Computed values

1. wurtzite GaN in P63mc, +2% biaxial strain in the (0001) plane: HSE06@PBE calculated E_g 2.92 eV; vs experiment: unstrained GaN (2H, P63mc): band gap = 3.39 eV (direct)
2. Ba3ZrTi2O9 in Pmm2, at 6 GPa: r²SCAN largest Ba–ligand distance in the first coordination shell 2.948 angstrom, relative volume variation -3.741 %
3. wurtzite AlN in P63mc, +0.75% biaxial strain in the (0001) plane: GGA-PBEsol E_strained − E_unstrained 1.618 meV atom⁻¹, mean in-plane normal stress in the tension-positive convention 3.276 GPa
4. CsRbCd2F6 in Fm-3m, +1% uniaxial deformation along [111]: HSE06@PBE calculated E_g 5.09 eV